Task: estimate the transition-state theory on optB88-vdW//r2SCAN+rVV10 (no better than guessing on published processes) result for the initial uptake of MoCl5 after the inhibitor p-toluidine (100 Pa; a layer with a one-molecule gap in each cell wherever it stays) on bare Mo(110) versus amorphous Si3N4 with 4.3 NH2 and 4.3 NH per nm² (precursor at 10 Pa) (remark: r2SCAN+rVV10 missed its lab check on sticking probabilities; first steps on ideal surfaces, not a film's selectivity; one patch of a glass that a learned potential made; the slab has a lower form; this approach missed its lab check on selectivity; uptake on Mo(110) may be too high; uptake on Si3N4 may be too high).
Answer: log10 of the uptake rate on Mo(110) over that on Si3N4 (250 °C) 0.0, log10 of the uptake rate on Mo(110) over that on Si3N4 (400 °C) 0.0 and log10 of the uptake rate on Mo(110) over that on Si3N4 (550 °C) 0.4